DFT results

Formula & Symmetry & System & Functional & Remark & Hole capture cross-section σ$_{p}$ at 150 K via direct multiphonon emission, defect charge q = +1 before capture [cm²] & Hole capture cross-section σ$_{p}$ at 450 K via direct multiphonon emission, defect charge q = +1 before capture [cm²] & Direct multiphonon hole capture coefficient at 300 K for the defect in charge state +1 [cm³/s] & E$_{a}$(σ$_{p}$) near 300 K, q = +1 before capture [eV] \\
\hline
rutile germanium dioxide & P4$_{2}$/mnm & Mo incorporated on the Ge sublattice (MoGe), net spin 0 μB at charge +2 and 1 μB at charge +1 & HSE06 + one-dimensional multiphonon theory & other routes probably dominate; such values missed their lab check badly, and real capture can be far faster & 1.2e-22 & 1.4e-21 & 7.3e-15 & 0.05 \\